First-principles data

Crystal; Symmetry; Functional; Remark; ΔE_mix vs. P63mc CdS and P63mc CdSe [meV/atom]
Cd6SSe5; P31m, trigonal; HSE06; doubtful: it includes the strain energy of another functional's geometry; 1.945